Simulation summary

ordered Sn2.9Si3.1Bi (No. 143), without spin polarization
functional: DFT-r2SCAN
energy of formation: 0.06 eV per atom

Ru1 Sb6 Y3 (No. 1)
functional: r2SCAN+rVV10
energy of formation: -0.85 eV per atom

Be4 Co2 Rh3 (No. 139)
functional: DFT-r2SCAN
energy of formation: -0.46 eV per atom

Nd1 Ta2 Zr3 (No. 63)
functional: DFT-r2SCAN
energy of formation: 0.07 eV per atom

C1 In1 (No. 147)
functional: r2SCAN+rVV10
energy of formation: 0.03 eV per atom

TaZn (R-3m)
functional: DFT-r2SCAN
energy of formation: -0.15 eV per atom

In3 Mo1 O6 (No. 146)
functional: r2SCAN+U
energy of formation: -1.90 eV per atom

NiFe2SiO6 (P21/c)
functional: DFT-HSE06
energy of formation: -2.03 eV per atom